DFT results

Task: estimate the r²SCAN result for LiIr4Al3(114) (I4/mmm).
Answer: surface energy σ 2.5 J/m2

Q: What does r2SCAN+rVV10 give for the (0001) surface of MnSn2Se4 (R-3m)?
A: The surface energy σ is 0.2 J/m2.

Task: estimate the r2SCAN+rVV10 result for LiCaSnN(001) (I4mm).
Answer: surface energy σ 0.8 J/m2

Q: What does r²SCAN give for Sr2Cu3Sn5(211) (Ibam)?
A: The surface energy σ is 0.6 J/m2.

Q: What does r²SCAN give for BaGe2P2(101) (P42mc) (remark: may be polar)?
A: The surface energy σ is 0.7 J/m2.

Q: What does r²SCAN give for the (001) surface of Pd2PtBi (Pmma)?
A: The surface energy σ is 0.9 J/m2.

Task: estimate the r2SCAN+rVV10 result for the (111) surface of BaEr2Se4 (Pnma).
Answer: surface energy σ 0.9 J/m2

Task: estimate the r²SCAN result for Ni5Al6(11-20) (P-3m1) (spin-paired calculation).
Answer: surface energy σ 1.8 J/m2

Q: What does r²SCAN give for the (10-2) surface of Sc2Si2O7 (P21/c)?
A: The surface energy σ is 0.9 J/m2.

Task: estimate the r²SCAN result for Cs2SiP2(130) (Ibam).
Answer: surface energy σ 0.2 J/m2

Q: What does r²SCAN give for the (001) surface of MgZnSnO4 (P4122) (remark: may be polar)?
A: The surface energy σ is 1.8 J/m2.

Q: What does r²SCAN give for LaCu3Al2(201) (Cmmm)?
A: The surface energy σ is 1.4 J/m2.

Q: What does r²SCAN give for post-perovskite CaIrO3(130)?
A: The surface energy σ is 1.4 J/m2.

Q: What does r2SCAN+rVV10 give for C6H8N4S(100) (P21/c)?
A: The surface energy σ is 0.2 J/m2.

Q: What does r²SCAN give for Mg5CdS6(11-21) (P31m)?
A: The surface energy σ is 0.8 J/m2.

Task: estimate the r2SCAN+rVV10 result for Pt5B2(311) (C2/c) (remark: perhaps lowered by a distortion).
Answer: surface energy σ 1.9 J/m2

Task: estimate the r2SCAN+rVV10 result for Zr2In3(110) (P4/m).
Answer: surface energy σ 1.5 J/m2

Q: What does r2SCAN+rVV10 give for HfGeS3(101) (Pnma)?
A: The surface energy σ is 0.2 J/m2.

Task: estimate the r2SCAN+rVV10 result for the (010) surface of Ag2HgGeSeS3 (P1).
Answer: surface energy σ 0.5 J/m2

Task: estimate the r²SCAN result for Ta4ZnB(112) (P4/nbm).
Answer: surface energy σ 2.9 J/m2

Task: estimate the r²SCAN result for In2GaP3(100) (I-4m2).
Answer: surface energy σ 0.8 J/m2

Task: estimate the r2SCAN+rVV10 result for B4C(021) (Cm) (remark: may be polar).
Answer: surface energy σ 3.6 J/m2

Q: What does r2SCAN+rVV10 give for Zr3PbC(111) (Pm-3m)?
A: The surface energy σ is 1.8 J/m2.

Task: estimate the r2SCAN+rVV10 result for the (21-30) surface of AgCuAl2O4 (P-6m2).
Answer: surface energy σ 1.6 J/m2